1. zincblende zinc sulfide, Au_Zn, charge state -1: DFT (r2SCAN) mean Bader charge on 4 S atoms at 2.5 Å from the defect centre -0.85 e, mean Bader charge on 11 Zn atoms at 3.8 Å from the defect centre 0.94 e
2. hydroxylated anatase TiO2(001) at a terminal OH coverage of 4.7 nm⁻², S atom (bonded to H and C, and to Ti of the surface) of intact adsorbed HexSH, adsorption density 0.78 nm⁻²: r2SCAN on r2SCAN+rVV10 geometries (remark: the real surface's full reconstruction is left out) ground-state Bader charge of S 0.07 e, Q_Bader of S (final state, incl. core-hole charge) -0.04 e, number of electrons gained by the adsorbate on core-hole formation from Bader analysis, which overestimates the charge transfer 0.17
3. hydroxylated monoclinic HfO2(-111), with 2.3 terminal OH and 2.3 bridging OH per nm², S atom (in COS; bonded to C, and to Hf of the surface) of reacted COS (turned into CHO2S (with OH from the slab, on Hf)), coverage 0.76 per nm²: r2SCAN on r2SCAN+rVV10 geometries (remark: other products may be lower) ground-state Bader charge of S -0.20 e, Q_Bader of S (final state, incl. core-hole charge) -0.09 e, number of electrons gained by the adsorbate on core-hole formation from Bader analysis, which overestimates the charge transfer 0.34
4. tantalum carbide in Fm-3m, diffusion of interstitial S, S on the C site with that atom kicked out in the ground state, at the highest saddle point for 3D diffusion, where S has 4 C and 3 Ta neighbors: DFT (r2SCAN) q_Bader(S) -0.52 e, S Bader volume 11.0 Å³
5. 2H-MoS2 in P63/mmc, N on S's site next to Ta on Mo's site, 2H polytype, at the measured lattice, charge 0: DFT (r2SCAN) Bader partial charge q on one sulfur atom lying 4.0 Å from the defect center -0.63 e, Bader partial charge q on one sulfur atom lying 4.1 Å from the defect center -0.63 e, Bader partial charge q on one molybdenum atom lying 4.1 Å from the defect center 1.26 e
6. diamond-cubic germanium, Bi_Ge-S_Ge complex, at the measured lattice, charge -1, atom: S with 3 Ge at 2.27 to 2.84 Å, part of the defect: DFT (r2SCAN) ground-state Bader charge of S -0.85 e
7. clean (10-10)-oriented GaN surface, S atom (in F3S; bonded to 3 F, and to N of the surface) of reacted SF6 (split into F3S (on N), F (on N) and 2 × F (on Ga)), adsorption density 1.01 nm⁻²: r2SCAN on r2SCAN+rVV10 geometries (remark: other products may be lower; less sure, as electrons probably drifted into a level that the hole pulls down) Q_Bader of S (final state, incl. core-hole charge) 1.73 e, number of electrons gained by the adsorbate on core-hole formation from Bader analysis, which overestimates the charge transfer 0.76
8. titanium disilicide in Fddd, S_i, another low-energy configuration, substitutional S on the Si sublattice with the ejected Si left off-lattice, S with 5 Ti and 6 Si neighbors and 0.04 Å from the closest Si site of the perfect crystal: DFT (r2SCAN) q_Bader(S) -1.15 e, S Bader volume 17.4 Å³